Nb3VC2As2 (space group P3m1)
functional: r2SCAN
Vzz at the V nucleus: 0.85 ×10²¹ V/m²
asymmetry parameter of the electric field gradient at V: 0.00
V quadrupolar coupling magnitude: 1.07 MHz
maximum vanadium nuclear quadrupole resonance (NQR) frequency: 0.228 MHz

BiSb7Te12 (space group C2/m)
functional: r2SCAN+rVV10
hole density-of-states effective mass: 0.12 m_e
effective density of states in the valence band at 300 K: 1e+18 per cm³
splitting of the top two valence bands: 0.47 eV

AgCrBr4 (space group P2/m)
functional: r2SCAN+U+rVV10
NN Cr–Br separation: 2.52 Å
NN Ag–Br separation: 2.81 Å

C15H19NO2S (space group P-1)
functional: r2SCAN+rVV10
electron effective mass m*: 17.00 m_e

β-glycine (C2H5O2N) (space group P2_1)
functional: r2SCAN + spin-orbit coupling
r2SCAN Eg w/ SOC: 5.66 eV

La3RuAu2 (space group Cmmm)
functional: r2SCAN
E_form: -0.62 eV per atom

Ag2USb2S6 (space group C2/m)
functional: r2SCAN
splitting between the top valence band and the next same-spin band: 0.03 eV

Sr8Mg2In (space group Imm2)
functional: r2SCAN
NN Sr–In separation: 3.41 Å
NN Sr–Mg separation: 3.53 Å

FrSnSe2S (space group P-1)
functional: r2SCAN+rVV10
nearest-neighbour Se–Se distance: 2.40 Å
NN Sn–S separation: 2.43 Å
NN Sn–Se separation: 2.54 Å
NN Fr–S separation: 3.59 Å

C14H16B2F4N4 (space group P2_1/c)
functional: r2SCAN+rVV10
NN C–H separation: 1.08 Å
NN C–N separation: 1.33 Å
nearest-neighbour C–C distance: 1.38 Å
NN B–F separation: 1.39 Å

CuAuAl2Se4 (space group I-42m)
functional: r2SCAN
Al quadrupolar coupling magnitude: 2.92 MHz
maximum aluminum nuclear quadrupole resonance (NQR) frequency: 0.875 MHz
Vzz at the Se nucleus: -11.9 ×10²¹ V/m²
asymmetry parameter of the electric field gradient at Se: 0.67

Rb2U3RuO12 (space group R-3m)
functional: HSE06
theoretical band gap: 1.91 eV

Ba3ReO5Cl2 (space group Cmcm)
functional: HSE06
theoretical band gap: 2.62 eV

NaAlO2 (space group P41212)
functional: r2SCAN
dE_g/dP: 76.2 meV/GPa
theoretical volume deformation potential of the band gap aV: -6.11 eV
theoretical V(∂Eg^dir/∂V): -6.11 eV
bulk modulus under hydrostatic loading: 80.1 GPa

In5Sn (space group C2/m)
functional: r2SCAN
volume per atom: 27.0 Å³ per atom

LaTaSn (space group P4/nmm)
functional: r2SCAN
imaginary part of the interband dielectric function at 0.5 eV: 19
imaginary part of the interband dielectric function at 0.75 eV: 14
imaginary part of the interband dielectric function at 1 eV: 16
imaginary part of the interband dielectric function at 1.25 eV: 17
imaginary part of the interband dielectric function at 1.5 eV: 20
imaginary part of the interband dielectric function at 2 eV: 21

Ba2PdNbO6 (space group Fm-3m)
functional: HSE06
maximum absolute site-projected moment within Pd spheres: 0.65 Bohr magnetons

vanadium(III) oxyfluoride (VOF) (space group C2)
functional: r2SCAN+U
me* at 9° from the (100) plane normal: 5.2 m_e
electron m* (∥ b): 6.2 m_e
electron effective mass at 9° from the c axis: 11 m_e

Co2NiPd6 (space group C2/m)
functional: r2SCAN
E_form: 0.01 eV per atom

PdAu3Zn2 (space group C2/m)
functional: r2SCAN
average interband ε₂ between 800 and 2500 nm: 33

Ag4Si (space group P-421c)
functional: r2SCAN
bare intraband plasma frequency ħω_p: 1.62 eV
plasmonic quality factor −ε1/ε2 at 633 nm: 0.01
solar absorptivity of the opaque material: 41 %
visible light transmittance of a 10 nm film: 13 %
spectral width of the hyperbolic regime: 0.00 eV
average interband ε₂ between 800 and 2500 nm: 24

Y4IrInGe4 (space group C2/m)
functional: HSE06
theoretical band gap: 0.00 eV

ScMgZrPd (space group P4mm)
functional: r2SCAN
maximum ρλ over the transport axes: 14.9 ×10⁻¹⁶ Ω m²

RbCrP2Se5S2 (space group C2)
functional: r2SCAN+rVV10
C11: 66.3 GPa
C12: 14.9 GPa
C13: 12.0 GPa
C22: 49.2 GPa
C23: 8.0 GPa
C33: 28.6 GPa

C7H4Cl5FOTi (space group P2_1/c)
functional: r2SCAN+rVV10
O quadrupolar coupling magnitude: 8.36 MHz
maximum oxygen nuclear quadrupole resonance (NQR) frequency: 2.42 MHz
Vzz at the F nucleus: 26.9 ×10²¹ V/m²
asymmetry parameter of the electric field gradient at F: 0.28

NH4ZrSnF7 (space group Pmna)
functional: r2SCAN
theoretical smallest same-k valence-to-conduction gap with SOC: 4.48 eV

lanthanum monoxide (LaO) (space group P6_3/m)
functional: r2SCAN+rVV10
La 5d orbital occupancy per atom: 1.5
band center ε_5d − EF of occupied La states: -3.39 eV
La 4f orbital occupancy per atom: 0.2
band center ε_4f − EF of occupied La states: -3.86 eV
O 2p orbital occupancy per atom: 4.7
band center ε_2p − EF of occupied O states: -5.03 eV

YMg6Zn2 (space group P4/mmm)
functional: r2SCAN
spectral width of the hyperbolic regime: 0.00 eV
average interband ε₂ between 800 and 2500 nm: 40

LiRhSn4 (space group I4/mcm)
functional: r2SCAN
Rh 4d orbital occupancy per atom: 8.4
band center ε_4d − EF of occupied Rh states: -2.97 eV
Sn 5s orbital occupancy per atom: 1.5
band center ε_5s − EF of occupied Sn states: -7.29 eV
Sn 5p orbital occupancy per atom: 2.6
band center ε_5p − EF of occupied Sn states: -3.47 eV

La6ZnIn (space group I4/mmm)
functional: r2SCAN
La 5d orbital occupancy per atom: 2.3
band center ε_5d − EF of occupied La states: -1.07 eV
La 4f orbital occupancy per atom: 0.1
band center ε_4f − EF of occupied La states: -0.74 eV
Zn 3d orbital occupancy per atom: 10
band center ε_3d − EF of occupied Zn states: -7.14 eV

ZrWSi (space group Pnma)
functional: r2SCAN
theoretical band gap: 0.00 eV

C4H5F2NO2 (space group P2_1/c)
functional: r2SCAN+rVV10
splitting of the top two valence bands: 0.00 eV